DFT results

## gas-phase protolysis Ru(CH3)Cp(CO)2 + CH3OH → Ru(CH3O)Cp(CO)2 + CH4
ωB97M-V//ωB97X-D3(BJ) results
remark: this method missed its lab check on activation energies
transition-state enthalpy at 298 K (relative to the separated reactants, singlet path, step 1 of 2): 152.2 kJ/mol

## the gas-phase ligand exchange Mo(CH2CHCH2)Cp(CO)2 + AlH(CH3)2 → MoHCp(CO)2 + Al(CH2CHCH2)(CH3)2
PW6B95-D3(BJ)//ωB97X-D3(BJ) results
remark: not checked against measurements
transition-state enthalpy at 298 K (relative to the separated reactants, singlet path, step 2 of 2): 60.1 kJ/mol

## gas-phase ligand exchange NiCp(NO) + AlCl3 → NiCl(NO) + AlCpCl2
PBE0-D3(BJ)//ωB97X-D3(BJ) results
remark: not checked against measurements; spin-contaminated; one step's saddle wasn't found in DFT
transition-state enthalpy at 298 K (relative to the separated reactants, singlet path, step 1 of 2): -33.9 kJ/mol

## gas-phase ligand-exchange reaction ZrCl4 + BBr3 → ZrBrCl3 + BBr2Cl
PBE0-D3(BJ)//ωB97X-D3(BJ) results
remark: not checked against measurements
transition-state enthalpy at 298 K (relative to the separated reactants, singlet path, step 1 of 2): 5.8 kJ/mol

## gas-phase ligand exchange PtH(CH3)2Cp + AlH3 → PtH2(CH3)Cp + AlH2(CH3)
PBE0-D3(BJ)//ωB97X-D3(BJ) results
remark: not checked against measurements
transition-state enthalpy at 298 K (relative to the separated reactants, singlet path, step 2 of 2): -29.7 kJ/mol

## the gas-phase ligand exchange Co(EtCp)2 + AlH3 → CoH(EtCp) + AlH2(EtCp)
ωB97M-V//ωB97X-D3(BJ) results
remark: not checked against measurements
transition-state enthalpy at 298 K (relative to the separated reactants, doublet path, step 1 of 2): 23.8 kJ/mol

## vapor-phase exchange reaction [Ir(acac)(CO)2] + TiCl4 → IrCl(CO)2 + [Ti(acac)Cl3], acac: acetylacetonate
PBE0-D3(BJ)//ωB97X-D3(BJ) results
remark: not checked against measurements
transition-state enthalpy at 298 K (relative to the separated reactants, singlet path, step 1 of 2): 21.4 kJ/mol

## gas-phase ligand-exchange reaction TaI5 + TiCl4 → TaClI4 + TiCl3I
PBE0-D3(BJ)//ωB97X-D3(BJ) results
remark: not checked against measurements
transition-state enthalpy at 298 K (relative to the separated reactants, singlet path, step 2 of 2): -21.1 kJ/mol

## gas-phase ligand-exchange reaction Rh(CH2CHCH2)(CO)2 + SiCl(CH3)3 → RhCl(CO)2 + Si(CH2CHCH2)(CH3)3
ωB97M-V//ωB97X-D3(BJ) results
remark: not checked against measurements
transition-state enthalpy at 298 K (relative to the separated reactants, singlet path, step 2 of 2): 112.5 kJ/mol

## gas-phase reaction Ru(cyclo[CHCHCHCHN])(EtCp) + Si(NH2)4 → Ru(cyclo[CHCHCHCHN])(NH2) + Si(NH2)3(cyclo[C(CH2CH3)CHCHCHCH]), second reactant: a molecular model of an amino group; surface modeled: silicon nitride
r2SCAN-D4//ωB97X-D3(BJ) results
remark: not checked against measurements
transition-state enthalpy at 298 K (relative to the separated reactants, singlet path, step 2 of 2): 214.1 kJ/mol

## the gas-phase ligand exchange ReF6 + AlCl3 → ReClF5 + AlCl2F
PW6B95-D3(BJ)//ωB97X-D3(BJ) results
remark: not checked against measurements; strong spin-orbit coupling is left out
transition-state enthalpy at 298 K (relative to the separated reactants, doublet path, step 2 of 2): -21.6 kJ/mol

## formation of MoO2(SiHBrCl)Br from MoO2Br2 and SiHCl via gas-phase insertion
ωB97M-V//ωB97X-D3(BJ) results
remark: this method missed its lab check on activation energies
transition-state enthalpy at 298 K (relative to the separated reactants, singlet path, step 2 of 2): -146.6 kJ/mol